Simulation summary

1. HfPd9Sn2 [P4/mmm], neutral Hf-on-Pd antisite (site 1 of 4), 24-atom cell, from the pure elements: MS1 (remark: doubtful: it includes the strain energy of another functional's geometry) formation enthalpy 1.61 eV